Simulation summary

[LAK on r2SCAN geometries] amorphous InGaZnO4, O atom (bonded to 2 In and 1 Ga; 3.63 Å from the defect) at an O vacancy holding two H (charge +2; as one H on metal and a hydroxyl; the missing O was bonded to 2 Ga and 1 Zn; nearest metals Ga at 2.0 Å, Zn at 2.1 Å, Ga at 2.5 Å, Ga at 3.1 Å and In at 3.4 Å) (remark: such values missed their lab check; a learned potential made the glass): ¹⁷O QCC (C_Q) = 5.16 MHz